Calculated properties

- Sc5Co2Au in Fmmm, No. 69, nickel substituting for gold, site fraction 1/4: optPBE-vdW mean density of states in a window of roughly ±0.4 eV centred on EF 1.071 states/eV per atom
- CaNiIn2 in Cmcm, (001) surface, 15.0 Å film: vdW-DF3-opt2 mean density of states in a window of roughly ±0.2 eV centred on EF 0.620 states/eV per atom
- Y8As3PS4 in R-3m, No. 166, neutral arsenic on the sulfur site (site 2 of 2), 32-atom supercell: HSE mean density of states in a window of roughly ±0.4 eV centred on EF 0.261 states/eV per atom
- Ga2Al2NP3 in P3m1, No. 156, (11-20) face, film thickness 3.7 Å: HSE12 EA 3.12 eV
- stannite-type AZTS: r2SCANh theoretical maximum gap around the Fermi energy 1.284 eV, theoretical HOMO-LUMO gap 1.284 eV
- V2Ti2O7 in P-1, (010) surface, 15.0 Å film: GGA-PBEsol EA 5.10 eV
- GeSiC in I4_1md, No. 109, (110) face, film thickness 5.9 Å: mBEEF mean density of states in a window of roughly ±0.4 eV centred on EF 0.305 states/eV per atom
- Bi3SbSTe5 in Cm, No. 8, neutral tellurium vacancy defect (site 3 of 5), 30-atom supercell, elemental reference states: HSE06+D3(BJ) (remark: doubtful: it includes the strain energy of another functional's geometry) defect formation energy 2.33 eV
- Fe2Co in P-6m2, No. 187: MS0 mean density of states in a window of roughly ±0.4 eV centred on EF 1.506 states/eV per atom
- Mg2Sc2Pd in I4/mmm, No. 139, neutral scandium on the palladium site, 25-atom supercell, elemental reference states: GGA-PBEsol defect formation energy 2.39 eV
- HfZrBi in I4mm, No. 107, (110) face, film thickness 10.6 Å: GGA-PBEsol mean density of states in a window of roughly ±0.2 eV centred on EF 1.170 states/eV per atom
- NbTi2Si3C6 in P3m1, No. 156: BEEF-vdW mean density of states in a window of roughly ±0.4 eV centred on EF 0.262 states/eV per atom